First-principles data

niobium titanium sulfide NbTiS4 (P-6m2) by GFN1-xTB (tight binding) → V/N 16 Å3/atom
ordered Sc0.25In0.25Al0.5N (Pm), ε_biax = +1% in the (100) plane by SevenNet-l3i5+D3(BJ) (machine-learned potential) → V/N 13 Å3/atom